* K2SrZn2SeS3 [#8]: PBEsol+D3(BJ) (remark: doubtful: it includes the strain energy of another functional's geometry) K2SrZn2S4–K2SrZn2Se4 mixing energy (C2/m endmembers as reference) -3.196 meV atom⁻¹
* K2SrZn2Se2S2 [#8]: HSE06 hybrid DFT K2SrZn2S4–K2SrZn2Se4 mixing energy (C2/m endmembers as reference) 4.418 meV atom⁻¹